DFT results

ZrCuSiAs-type LaZnAsO (P4/nmm), electrons by HSE06 with spin–orbit coupling → thermoelectric power at 600 K and a carrier density of 1e+18 cm⁻³ -438 μV K⁻¹, thermoelectric power at 600 K and a carrier density of 1e+19 cm⁻³ -246 μV K⁻¹, thermoelectric power at 600 K and a carrier density of 1e+20 cm⁻³ -97 μV K⁻¹
Ag1 Ca1 P1 (P6̄2m), n-type carriers by HSE06 with spin–orbit coupling → thermoelectric power at 600 K and a carrier density of 1e+18 cm⁻³ -159 μV K⁻¹, thermoelectric power at 600 K and a carrier density of 1e+19 cm⁻³ -106 μV K⁻¹
Y₂Si₂O₇ (YDS) (P2₁/m), free holes by HSE06 with spin–orbit coupling → thermoelectric power at 600 K and a carrier density of 1e+18 cm⁻³ 752 μV K⁻¹, thermoelectric power at 600 K and a carrier density of 1e+19 cm⁻³ 554 μV K⁻¹, thermoelectric power at 600 K and a carrier density of 1e+20 cm⁻³ 357 μV K⁻¹, thermoelectric power at 600 K and a carrier density of 1e+21 cm⁻³ 174 μV K⁻¹
C2 Cl2 O4 Pb2 (C2/m), n-type carriers by r2SCAN with spin–orbit coupling → thermoelectric power at 600 K and a carrier density of 1e+18 cm⁻³ -758 μV K⁻¹, thermoelectric power at 600 K and a carrier density of 1e+19 cm⁻³ -560 μV K⁻¹, thermoelectric power at 600 K and a carrier density of 1e+20 cm⁻³ -362 μV K⁻¹, thermoelectric power at 600 K and a carrier density of 1e+21 cm⁻³ -166 μV K⁻¹